PET-OMAD-S (machine-learned potential) predicts that InGaAl6As8 (Imm2) has a ΔE_mix vs. Amm2 GaAl3As4 and Amm2 InAl3As4 of 1.410 meV per atom.
GGA-PBEsol gives a (0001) film of Ga2O3 (about 9 Å thick, with Y for the outermost Ga) an ionization potential of 2.53 eV.
r²SCAN gives Mn2Fe3Co3 (R-3m) a density of electronic states g(E) within roughly 0.4 eV on either side of the Fermi level of 0.617 states/eV per atom, a spin polarization near E_F of -6.72 % and a maximum spin magnetic moment on a single atom of 3.035 μ_B.
GGA-PBE predicts that a two-dimensional crystal of WMoS4 has an ionization potential of 5.84 eV.
PBEsol+D3(BJ) predicts that the (110) surface of orthorhombic tridymite (SiO2) (C2221) (4.4 Å film) has an ionization potential of 8.40 eV. In the lab, SiO2 (amorphous) shows an ionisation energy of 9.4 eV.
PBE+D3(BJ) gives a two-dimensional crystal of 1T-VTe2 (1 monolayer) a cleaving energy of 0.63 J/m2.
GGA-PBEsol predicts that Sb substituting for Te in a sheet of MoTe2 (12.5% Sb) (remark: doubtful: the moment doesn't fit the electron count, so bands are partly filled on this k-mesh) has a net spin magnetisation per cell of 0.749 μ_B and a maximum spin magnetic moment on a single atom of 0.125 μ_B.
GGA-PBE gives a neutral C interstitial in Ge3C (P2/m) (32-atom cell) a density of electronic states g(E) within roughly 0.4 eV on either side of the Fermi level of 0.233 states/eV per atom.
rigid-ion Morse (force field) predicts that the (11-20) surface of Mg3ZnO4 (R-3m) (4.5 Å film) has a surface formation energy of 2.03 J/m2.
GGA-PBE predicts that I substituting for Te in Mg2TeSe (P-4m2) (1 in 8) has an a-axis lattice constant of 4.434 angstrom, a cell parameter along the c axis of 6.269 angstrom, a mean dopant–neighbour distance over the 4 closest atoms of 2.996 angstrom and a lattice volume change on a per-atom basis of 0.966 %.
GGA-PBEsol predicts that a (111) slab of Fe3Pt (slab thickness of about 11 Å) has a density of electronic states g(E) within roughly 0.2 eV on either side of the Fermi level of 1.240 states/eV per atom, a spin polarization near E_F of -51.56 % and a maximum spin magnetic moment on a single atom of 2.801 μ_B.
PBE+D3 predicts that Ga2AsBi (C222) (under -1.5% of biaxial strain in the (110) plane (on the ordered crystal's own axes)) has a calculated occupied-unoccupied gap of 0.000 eV.
GGA-PBE predicts that hexagonal TaSi2 has a heat of formation of -0.47 eV atom⁻¹. In experiments on it, the formation enthalpy is -116 kJ/mol, or -0.402 eV/atom (298 K).
LDA gives the (11-20) surface of Hg2AsI (R3m) (8.9 Å film) an ionization potential of 5.36 eV.
WC predicts that a (110)-oriented TaVC2 surface (P4/mmm) (8.6 Å thin film) has a density of electronic states g(E) within roughly 0.2 eV on either side of the Fermi level of 0.512 states/eV per atom.
HSE06@PBE predicts that Y2TaNbO8 (P1) has a calculated VBM–CBM gap of 4.71 eV.
PBE+D3 predicts that a two-dimensional crystal of PbF4 (I4/mmm) (3-layer-thick film) has an ionization potential of 10.62 eV.
GGA-PBEsol gives the point defect As_Al^{0} (next to 4 As) in BAl3P2As2 (P3m1) (cell size N_atoms = 32) a calculated occupied-unoccupied gap of 0.000 eV.
PBE+D3(BJ) predicts that a neutral Mo vacancy (site 1 of 2) in WMo3Se8 (P-6m2) (36-atom cell) (remark: doubtful: the moment doesn't fit the electron count, so bands are partly filled on this k-mesh) has a calculated occupied-unoccupied gap of 0.000 eV.
SevenNet-l3i5+D3(BJ) (machine-learned potential) predicts that a two-dimensional crystal of GaS (P63mc) (2-layer-thick film) has a cleaving energy of 0.30 J/m2.
optB88-vdW gives a (100)-oriented WP2 surface (C2/m) (11.2 Å thin film) an electron work function of 4.94 eV.
GGA-PBE gives LaCuSb2 (P4/nmm) a mean atomic volume of 25.2 Å³/atom.
GGA-PBE predicts that the (11-20) surface of In2CS (R3m) (7.7 Å film) has an ionization potential of 4.92 eV.
revTPSS gives a (010)-oriented In2GaPAs2 surface (Cm) (4.2 Å thin film) a calculated E_g^dir of 1.755 eV.